DFT results

triclinic BiMnF₆ (P-1, No. 2); r²SCAN+U+rVV10; density: 6.01 g/cm³; energy above competing phases: 28 meV/atom
tetragonal CrWO₄ (P-42₁m, No. 113); r²SCAN+U; density: 7.75 g/cm³; energy above competing phases: -24 meV/atom